{"compound": "Pt2Ge on CdZnTe2(001)", "method": "r²SCAN with HSE06 band edges", "remark": "this method failed a lab check: a barrier's change between two contacts on one III–V crystal; this method failed a lab check: a barrier's change between two nitrides or other such compounds on Si or Ge", "φBn [eV]": 0.80, "φBp [eV]": 0.67}